CuZnAl in P21/m / r2SCAN meta-GGA / average volume per atom 13.4 Å³/atom